DFT results

BaRhSO6 (space group P312, trigonal), +2.25% shear strain between [0001] and [11-20]; r²SCAN; net spin moment 0.11 Bohr magnetons per atom
ScLiO2 (space group P63/mmc); r²SCAN; hole effective mass (harmonic mean over directions) 1.171 mₑ
MgSn4Se5 (space group I4/m, tetragonal); r²SCAN; volume per atom 26.5 Å3/atom
β-O (space group R-3m, rhombohedral), +2% biaxial strain in the (0001) plane; HSEsol; computed electronic band gap 4.27 eV
Zr4MoN4 (space group I4/m, tetragonal), +0.75% biaxial strain in the (001) plane; LDA; electronic density of states near the Fermi level (within about 0.2 eV) 0.262 states/eV per atom
BaZrPd2Sb2 (space group P-3m1, trigonal), +1.5% biaxial strain in the (0001) plane; LDA; computed electronic band gap 0.00 eV
Na2TlNbO4 (space group I-42m, tetragonal), +2% biaxial strain in the (110) plane, other dimensions held; r²SCAN; electron band mass 0.67 mₑ
Y2Ag (space group P-62m, hexagonal), at 1 GPa; GGA-PBEsol; volume per atom 25.9 Å3/atom